{"formula": "cubic GaAs", "case": "Zn-S pair (Zn_Ga–S_As), charge 0, atom: As with 1 Zn at 2.43 Å and 3 Ga at 2.43 to 2.44 Å, 2.4 Å from the defect", "xc": "r2SCAN", "As Bader charge q (ground state) [e]": -0.68, "Δq_Bader(As) relative to the pristine bulk [e]": -0.01}